SCAN+rVV10 predicts that a neutral F vacancy defect (11-fold site) in Pb4F7I (space group Cmcm) (24-atom cell) has a net magnetic moment of the simulation cell (spin only) of 1 Bohr magnetons and a maximum local spin moment of 0.131 Bohr magnetons.